Computed values

DFT (PBE) gives InSbSeTe2 (space group R3m) (remark: doubtful: it includes the strain energy of another functional's geometry) a formation enthalpy of -0.2 eV/atom.

DFT (PBE) gives LaIn2 (space group Imma) (remark: doubtful: it includes the strain energy of another functional's geometry) a formation enthalpy of -0.5 eV/atom.